Within RPBE, a regular Si-O bond near the interface of SiO2 on relaxed Si0.25Ge0.75(001) (2.1 Å into the amorphous SiO2 from interface 1, total charge 0, reaction: among the atoms of Si-O + H2, a step that breaks Si-O and H-H and forms Si-H and O-H) (remark: one path at one site in one model; a more direct path may be much lower; not checked against measurements) is found to have a relative energy of the transition state (zero: separated neutral site and H2 gas molecule) of 3.24 eV.
Within r2SCAN+rVV10//rev-vdW-DF2, the reaction Si2H6* → 2 SiH3* on Rh(211) precovered with 1.7 hfac per nm² (1.78 nm² cell, hfac: hexafluoroacetylacetonate) (remark: the same calculation in rev-vdW-DF2 missed its lab check on clean surfaces' barriers; an adsorbed state may be short-lived; only a state on top of the layer, and a chemisorbed one may have been missed; it may split as it lands; the layer has a lower arrangement that the search missed; the layer rearranges into a higher form than its reference, and a lower one may exist; the search may have missed a lower arrangement of the layer; the path may rise further; only an estimate, as no saddle converged; the slab's lower magnetic state isn't used) is found to have an intrinsic activation energy of the surface step, from the adsorbed reactant of 0.08 eV.